Calculated properties

formula  case  functional  remark  thermochemical threshold at 0 K [eV]
gas-phase dissociative electron attachment e⁻ + CH2NHMe → CH3NHCH + H⁻  parent molecule: methylaminomethyl radical  B2GP-PLYP-D3(BJ)//ωB97X-D3(BJ)  not checked against measurements  2.50
the gas-phase dissociative ionization e⁻ + BOF → BO + F⁺ + 2 e⁻  -  PBE0-D3(BJ)//ωB97X-D3(BJ)  not checked against measurements  24.23
the gas-phase dissociative ionization e⁻ + BuPO3H2 → CH3CHCH2CH2P(O)(OH)2 + H⁺ + 2 e⁻  parent molecule: butylphosphonic acid  PBE0-D3(BJ)//ωB97X-D3(BJ)  not checked against measurements  17.64
gas-phase dissociative electron attachment e⁻ + Sn(NMe2)4 → Sn(NMe2)3⁻ + NMe2  -  r2SCAN-D4//ωB97X-D3(BJ)  not checked against measurements  -0.19